elementary step Al(CH₃)₂Cl* → Al(CH₃)₂* + Cl* on the Al termination of Al₃Ta(110) at 17.9 nm⁻² Ta precoverage, surface cell area 1.4 nm² by optB88-vdW//rev-vdW-DF2 (remark: the same calculation in rev-vdW-DF2 missed its lab check on clean surfaces' barriers; the clean surface was searched harder than the layer; no saddle was found on the path; the clean surface's value is doubtful) → highest energy along the proposed pathway minus the clean-surface value, both relative to the gas phase -2.26 eV
splitting of adsorbed O₂ into 2 adsorbed oxygen atoms on the iridium (211) surface carrying 1.8 CH₂CHCH₂ species per square nanometer, surface cell area 1.09 nm² by rev-vdW-DF2 (remark: this method missed its lab check on clean surfaces' barriers; no saddle was found on the path; the clean surface's value is doubtful) → highest energy along the proposed pathway minus the clean-surface value, both relative to the gas phase -0.04 eV